Task: estimate the DFT-PBEsol result for w-ZnO:Mg with Mg at 33.3% of cation sites (zero stress, one Zn$_{32}$Mg$_{16}$O$_{48}$ special quasirandom structure (SQS), single-domain) (remark: the same calculation in r2SCAN+rVV10 missed its lab check).
Answer: d33 piezoelectric coefficient 14.6 pm/V, d31 piezoelectric coefficient -6.8 pm/V, d15 piezoelectric coefficient -11.6 pm/V and clamped-film piezoelectric coefficient d33,f along c 7.26 pm/V

Q: What does DFT (LDA) give for Al-doped polar orthorhombic (Pca2_1) ZrO$_2$ with Al on 6.25% of cation sites, compensating vacancies on 1.56% and uncompensated vacancies on 3.12% of the O sites (zero stress, single Zr$_{30}$Al$_2$O$_{61}$ SQS, single domain, axis 1 ∥ long axis, axis 3 ∥ P (fluorite reference)) (remark: not checked against measurements)?
A: The d33 piezoelectric coefficient is -3.3 pm/V, the d31 piezoelectric coefficient is 2.4 pm/V, the d32 piezoelectric coefficient is -3.0 pm/V, the d15 piezoelectric coefficient is 0.5 pm/V, the d24 piezoelectric coefficient is 15.1 pm/V and the clamped-film piezoelectric coefficient d33,f along c is -3.63 pm/V.

Task: estimate the r2SCAN+rVV10 result for wurtzite Al0.67Sc0.33N with Be on 8.33% of the cation sites and O on 8.33% of the anion sites (stress-free, one quasi-random Al28Sc16Be4N44O4 cell, single domain) (remark: this method missed its lab check; uncertain, as one strain is very soft; functionals disagree widely).
Answer: d33 piezoelectric coefficient 22.0 pm/V

Q: What does DFT-HSE06 give for wurtzite Al0.67Sc0.33N with Gd on 4.17% of the cation sites (stress-free, one quasi-random Al30Sc16Gd2N48 cell, single domain) (remark: the same calculation in r2SCAN+rVV10 missed its lab check)?
A: The d33 piezoelectric coefficient is 25.2 pm/V, the d31 piezoelectric coefficient is -9.1 pm/V, the d15 piezoelectric coefficient is -2.4 pm/V and the clamped-film piezoelectric coefficient d33,f along c is 13.09 pm/V.